Simulation summary

When an ordered monolayer of the phosphonic acid C6H6F9O3P (R-PO(OH)2 → RPO3H* + ½ H2, R = 1H,1H,2H,2H-perfluorohexyl) on bare Cu(111) is calculated with optB88-vdW on rev-vdW-DF2 geometries (remark: not checked against measurements; a small difference, which magnifies errors), the reaction energy per added molecule (on going from 2.60 to 3.04 per nm², negative if favourable) is -4.1 eV and the reaction energy per added molecule (on going from 3.04 to 3.64 per nm², negative if favourable) is -2.1 eV.